Simulation summary

low-cristobalite SiO2(101) (single-silanol coverage: 4.9 nm⁻²), band of the symmetric C-H stretch of CH3 bonded to C (one mode per cell) at the reacting site after the step Hf-O-H* + ZnEt2 → Hf-O-ZnEt* + C2H6 (earlier: HfCl4 binds at O-H and loses Cl as HCl, then H2O replaces the grafted group's Cl with OH, releasing HCl (three times)), 1.6 nm² per periodic cell by rev-vdW-DF2 (remark: the product may have lower forms) => avg. bond length (stretching bonds) 1.105 angstrom
(2×1)-O on Mo(110), 0.5 ML, threefold hollow adsorption, band of the symmetric Mo-S stretch of SH bonded to three Mo (one mode per cell) at the reacting site after the step H2S → SH* + H* (H2S dissociates at a bond to H), 1.1 nm² per periodic cell by r²SCAN+rVV10 (remark: the product may have lower forms) => avg. bond length (stretching bonds) 2.506 angstrom, Cartesian interatomic force constant along the bond 5.1 eV/Å²
bare α-Al2O3(0001), band of the Mo-O stretch of O bonded to two Al and Mo (mixed with the Al-O stretch of O bonded to two Al and Mo; one mode per cell) at the reacting site after the step MoCl5 → MoCl4* + Cl*, 1.4 nm² cell by r²SCAN+rVV10 (remark: the product may have lower forms) => avg. bond length (stretching bonds) 1.874 angstrom, Cartesian interatomic force constant along the bond 18.1 eV/Å², portion of the band attributable to the stated motion 55 %
bare Si(001)-2×1, band of the Ge-H stretch of GeH bonded to three Si (one mode per cell) at the reacting site after the step SnH4(g) → SnH3* + H* (at neighbouring atoms of two dimers in one row (bare Ge and bare Ge)), 2.4 nm² per periodic cell by rev-vdW-DF2 (remark: the product may have lower forms) => avg. bond length (stretching bonds) 1.559 angstrom